Computed values

Compound; System; Functional; Minimum Ta-Mo distance from the solute [angstrom]; net atomic charge of the Ta solute (Bader) [e]; Voronoi volume VV of solute Ta [Å^3]
tantalum at the Σ11 (332)[11̄0] symmetric tilt boundary of body-centered cubic Mo; most favorable segregation site, 1 solute per 0.93 nm²; r2SCAN; 2.72; 0.68; 18.4